Simulation summary

With r2SCAN+rVV10, we obtain for the reaction SiH2Br2(g) → SiH2Br* + Br* (dissociative adsorption; SiH2Br goes to the Ge rest atom and Br to the Ge adatom) at an adatom and the nearest rest atom (bare Ge and bare Ge) on bare Ge(111)-(2×2) surface with adatoms (1.66 nm² slab cell) a change in activation energy on including ZPE, with the adsorbed state as the initial state of -0.01 eV, a ΔE_ZPE of the TS with respect to the separated reactants of 0.00 eV, a ΔE_ZPE of adsorption, prior to reaction of 0.00 eV and a change in the product's energy relative to the separated reactants on including ZPE of 0.01 eV.
Calculations on the reaction Ta(NMe2)5 → Ta(NMe2)4* + NMe2* (dissociative adsorption) on bare, siloxane-bridged (0001) surface of α-quartz SiO2 (periodic cell with a 1.44 nm² cross section) with r2SCAN+rVV10 yield a change in zero-point energy from the adsorbed initial state to the transition state of 0.01 eV, a change in zero-point energy from the separated reactants to the transition state of 0.00 eV and a ΔE_ZPE for reactant adsorption before reaction of -0.01 eV.